formula  space group  functional  convex hull distance ΔE_hull [meV/atom]  cohesion energy [eV per atom]  D_calc [g/cm3]  DFT+SOC formation energy [eV per atom]
Ag2PuBr8  C2/m, No. 12  r2SCAN+rVV10  59  2.82  4.99  -0.838